Simulation summary

* 4H-NbSe2, substitutional aluminum impurity at the niobium site (site 3 of 3), 1 out of 12: rVV10 density of states within about 0.4 eV of the Fermi energy 0.712 states/eV per atom
* AgPd2V in P4/mmm, no. 123, substitutional platinum impurity at the palladium site, 1 out of 16: r²SCAN+SOC density of states within about 0.4 eV of the Fermi energy 0.820 states/eV per atom
* GaZn7Pd4La in Cm, no. 8, dopants on nearby sites: r2SCAN (remark: doubtful: the cells may differ in a second way, such as a distortion that only some of them made, so their differences needn't come from the stated change) density of states within about 0.4 eV of the Fermi energy 0.435 states/eV per atom
* WNbS2Se2 in Cm, no. 8, neutral copper interstitial, 24 atoms per supercell: r²SCAN+D3(BJ) density of states within about 0.4 eV of the Fermi energy 0.339 states/eV per atom